First-principles data

Formula & System & Functional & Remark & Result \\
\hline
Li atom occupying an Ta site in amorphous TaB2 & averaged over sites & PBEsol on r2SCAN geometries & not checked against measurements; a learned potential made the glass & substitution energy (against bulk Li and bulk Ta) 1.12 eV \\
Au on Mo's site in amorphous MoN & mean over sites & RPBE on r2SCAN geometries & not checked against measurements; a learned potential made the glass & substitution energy (against bulk Au and bulk Mo) 2.99 eV \\